First-principles data

Within ωB97M-V//r²SCAN+rVV10, the reaction O-H* + Ge2H6 → O-GeH3* + GeH4 on amorphous SiO2 with 4.1 OH per nm² (1.45 nm² cell) (remark: not checked against measurements; one patch of a glass that a learned potential made; the slab has a lower form) is found to have a reaction energy to the adsorbed products, relative to the separated reactants of -0.52 eV, an overall reaction energy, separated reactants to separated products of -0.17 eV and a product desorption energy of 0.35 eV.